DFT results

With transition-state theory on r²SCAN+rVV10 (no better than guessing on published processes), we obtain for the initial uptake of bis(ethylcyclopentadienyl)ruthenium with no inhibitor on clean Ru(0001) compared with amorphous Ta$_{2}$O$_{5}$ with an OH density of 4.7 nm⁻² (precursor pressure at the surface 10 Pa) (remark: this method missed its lab check on sticking probabilities; first steps on ideal surfaces, not a film's selectivity; one patch of a glass that a learned potential made; the slab has a lower form; this approach missed its lab check on selectivity; uptake on Ru(0001) may be too high) a log10[uptake rate on Ru(0001) / uptake rate on Ta$_{2}$O$_{5}$] at 250 °C of 8.6 and a log10[uptake rate on Ru(0001) / uptake rate on Ta$_{2}$O$_{5}$] at 350 °C of 8.0.